First-principles data

Q: What does PBE0-D3(BJ)//ωB97X-D3(BJ) give for gaseous Co(Me-amd)(HCOO) (Me-amd: N,N'-dimethylacetamidinate)?
A: The ΔE(doublet − quartet) is 43.5 kJ mol⁻¹.